## Ti4VIr3 (100) surface (I4/mmm), 10.8 Å thick layer
r2SCAN meta-GGA results
average DOS within approximately ±0.2 eV of the Fermi level: 0.602 states/eV per atom
spin polarization near the Fermi level: -29.56 %
maximum atom-resolved spin moment: 2.537 μB